Simulation summary

Si(111):H with a single H on every topmost Si atom, S atom (in ClOS; bonded to O and Cl) of reacted SOCl2 (split into ClOS (on Si) and Cl (on Si)), coverage 0.87 per nm²; HSE06 ΔSCF on r²SCAN+rVV10 geometries (remark: its lab check passed, but had no case like this; other products may be lower; less sure, as electrons probably drifted into a level that the hole pulls down); EB(S 2p3/2) (adsorbate-free surface E_vac = 0, calibrated to one experimental line): 169.56 eV
clean (112̄0) surface of the 4H polytype of SiC, S atom (in SH; bonded to H, and to Si of the surface) of reacted H2S (split into SH (on Si) and H (on C)), coverage 0.93 per nm²; HSE06 ΔSCF on r²SCAN+rVV10 geometries (remark: its lab check passed, but had no case like this; other products may be lower); EB(S 2p3/2) (adsorbate-free surface E_vac = 0, calibrated to one experimental line): 167.11 eV